First-principles data

## As3Ga6P2Sb (Pmm2, no. 25), substitutional Cd impurity at the Ga site (site 1 of 4), 1 in 12
DFT-r2SCAN results
length of lattice vector a: 3.980 angstrom
unit-cell parameter b: 12.16 angstrom
lattice constant c: 5.727 angstrom
doped-site bond distance d_avg, averaged over the 4 nearest neighbours: 2.601 angstrom
relative variation of the volume per atom: 1.450 %

## BeBr3Cs(010) slab (Cmc21, no. 36), 7.1 Å film
DFT-HSE06 results
surface energy σ: 0.07 J/m2

## AuLa2Rh3 (R-3m, no. 166)
DFT-PBEsol results
mean density of states in a window of roughly ±0.4 eV centred on EF: 0.655 states/eV per atom

## Co2PtTe6 (P-31m), (10-10) surface, 11.6 Å film
DFT-PBEsol results
mean density of states in a window of roughly ±0.2 eV centred on EF: 0.631 states/eV per atom

## TiW6 (R-3, no. 148)
PET-OMAD-S (machine-learned potential) results
lowest q = 0 optical phonon frequency ν_opt (minus sign if imaginary): 126.9 cm-1

## Ca5Ir3O12 (P-62m, no. 189), substitutional Mn impurity at the Ir site, 1 in 6
vdW-DF-cx results
remark: doubtful: it includes the strain energy of another functional's geometry
substitution energy E_sub: -2.59 eV

## ordered WS1.5Se0.5 (Pc, no. 7), 2D form, 1 layer
PET-OMat-S+D3(BJ) (machine-learned potential) results
energy of cleavage: 0.52 J/m2

## VPdAu (I4mm), (110) surface, 9.7 Å film
DFT-r2SCAN results
surface energy σ: 1.73 J/m2

## AgCuHfP2 (Cm, no. 8)
vdW-DF3-opt2 results
remark: doubtful: it includes the strain energy of another functional's geometry
alloy formation enthalpy from the P-3m1 parent compounds Cu2HfP2 and Ag2HfP2: 31.95 meV per atom

## Pd2Zn5 (P4/mbm, no. 127)
OFR2 results
mean density of states in a window of roughly ±0.4 eV centred on EF: 0.362 states/eV per atom

## Si3TiWZr3 (P-6c2, no. 188)
BLYP results
mean density of states in a window of roughly ±0.4 eV centred on EF: 0.627 states/eV per atom

## CoIrO6Sr (P312, no. 149)
PET-OMat-S (machine-learned potential) results
mean atomic volume: 13.5 Å³/atom

## Au4Sb11Se12Si (Cm, no. 8)
DFT-HSE06 results
mean density of states in a window of roughly ±0.4 eV centred on EF: 0.265 states/eV per atom

## Au4Ba2MgSi3 (P-4m2, no. 115), neutral N in an interstitial position, 40-atom cell, from the pure elements
DFT-HSE06 results
remark: doubtful: it includes the strain energy of another functional's geometry
formation energy: 0.29 eV

## AlAu8Pd2 (P-1, no. 2)
DFT-HSE06 results
mean density of states in a window of roughly ±0.4 eV centred on EF: 0.283 states/eV per atom

## L12 AlPt3(311) slab, 3.5 Å film
DFT-r2SCAN results
calculated band-gap energy: 0.00 eV

## B4Cr3Mo (Cm, no. 8)
DFT-PBEsol results
heat of formation: -0.53 eV atom⁻¹

## Ge2Sn (I-4m2, no. 119), substitutional Sb impurity at the Ge site (next to 4 Sn), 1 in 20
optB86b-vdW results
mean density of states in a window of roughly ±0.4 eV centred on EF: 0.165 states/eV per atom

## Y3PtAl3Ge2 (P-62m)
r2SCAN+D3(BJ)+SOC results
heat of formation: -1.01 eV atom⁻¹

## HgSeTe7Zn7 (Pm, no. 6), substitutional Bi impurity at the Te site (site 3 of 7), 1 in 14
M08-HX results
calculated gap between the highest occupied and lowest unoccupied levels: 0.000 eV

## AgAlO4Zn2 (I-42m, no. 121)
DFT-HSE06 results
calculated widest band gap in the vicinity of the Fermi level: 1.918 eV
calculated gap between the highest occupied and lowest unoccupied levels: 1.918 eV

## GeSi3C3Sn (Pm), Sb substituting for Sn, 1 in 4
r2SCAN+SOC results
mean density of states in a window of roughly ±0.4 eV centred on EF: 0.078 states/eV per atom

## AlSb3Zr5 (P63/mcm, no. 193), neutral Al vacancy, 36-atom cell
DFT-r2SCAN results
average outward relaxation of the first-neighbor shell around the defect: -0.039 angstrom
max. displacement of host atoms: 0.062 angstrom

## UMn4P2 (P42/mnm), (100) surface, 10.4 Å film
DFT-HSE06 results
remark: doubtful
mean density of states in a window of roughly ±0.2 eV centred on EF: 0.527 states/eV per atom

## CoCuInSb (Pmn21)
DFT-PBEsol results
mean density of states in a window of roughly ±0.4 eV centred on EF: 0.533 states/eV per atom
Voigt–Reuss–Hill shear modulus: 48.09 GPa
VRH-averaged elastic modulus E: 127.0 GPa
frequency of the highest optical mode at Γ in the computed cell: 230.6 cm-1
Poisson's ratio (Voigt–Reuss–Hill average): 0.320
polycrystalline longitudinal sound velocity: 4.463 km s⁻¹

## CCrFe2Sn (P4/mmm, no. 123), neutral Cr antisite on the Sn site, 30-atom cell
mBEEF results
mean density of states in a window of roughly ±0.4 eV centred on EF: 0.726 states/eV per atom
DOS spin polarization near EF: -17.44 %
total magnetic moment per cell: 43.13 μB
maximum spin magnetic moment on a single atom: 2.970 μB

## CoPt3(111) slab (Pm-3m, no. 221), 11.1 Å film
SCAN+rVV10 results
WF: 5.42 eV

## CuMg2 (Fddd, no. 70)
BEEF-vdW results
mean density of states in a window of roughly ±0.4 eV centred on EF: 0.335 states/eV per atom

## GeTe4Y5, (001)-oriented slab, about 9 Å thick
TASK results
mean density of states in a window of roughly ±0.2 eV centred on EF: 0.378 states/eV per atom

## ordered Hf0.5Zr0.5B2(11-20) slab (P6/mmm, no. 191), 9.4 Å film
MACE-MPA-0 (machine-learned potential) results
surface energy σ: 3.03 J/m2

## Nb2Ta6Ti(11-20) slab (P-3m1, no. 164), 4.6 Å film
DFT-PBEsol results
surface energy σ: 2.49 J/m2

## O2SrZn(010) slab (Pnma, no. 62), 8.3 Å film
rigid-ion Morse (force field) results
surface energy σ: 1.37 J/m2